Crystal & Case & Method & Height of B relative to the top atomic plane of the clean surface [Å] & Minimum B–Ru interatomic distance [Å] & Minimum B–Al interatomic distance [Å] & Partial charge on B from Bader analysis [e] \\
\hline
the transition state for diffusion of B into the Al/Ru-terminated RuAl(110) surface & 1.3 B atoms/nm², between its most stable site on the surface and that up to 2.15 Å deep & rev-vdW-DF2 & -0.36 & 1.99 & 2.09 & -0.59 \\